{"compound": "gas-phase dissociative electron attachment e⁻ + AlMe2(OAc) → AlMe2 + OAc⁻", "method": "CCSD(T)//ωB97X-D3(BJ)", "remark": "not checked against measurements", "thermochemical threshold at 0 K [eV]": 2.87}
{"compound": "a bilayer of MoSSe (S-Mo-Se from the bottom) on WSe2 with its upper layer shifted 5/6 of the cell's long diagonal from AbA AcA stacking", "system": "sites lettered from the bottom, anions in capitals, strained to a common lattice, AbA BaB is at 1/3", "method": "r²SCAN+rVV10", "remark": "not checked against measurements", "total energy referenced to the AbA BaB-stacked structure [meV per unit cell]": 49.65, "interlayer distance between facing atomic planes [Å]": 3.526, "ΔV (top vacuum − bottom vacuum) [mV]": 644.7}